First-principles data

In₂Au₂AgNi (P3m1)
functional: rMS-RPBEl
near-Fermi-level density of states (DOS, window half-width ≈ 0.2 eV): 0.293 states/eV per atom